According to G0W0@ωB97X-D3(BJ)//ωB97X-D3(BJ), gaseous InCl3(NHMe2) (name: trichloro(dimethylamine)indium) (remark: not checked against measurements) has a binding energy of occupied level 8 counted down from the HOMO, degenerate levels counted once of 15.5 eV, a binding energy of occupied level 9 counted down from the HOMO, degenerate levels counted once of 16.8 eV, a binding energy of occupied level 10 counted down from the HOMO, degenerate levels counted once of 17.5 eV, a binding energy of occupied level 11 counted down from the HOMO, degenerate levels counted once of 18.6 eV, a binding energy of occupied level 12 counted down from the HOMO, degenerate levels counted once of 22.6 eV and a binding energy of occupied level 13 counted down from the HOMO, degenerate levels counted once of 23.6 eV.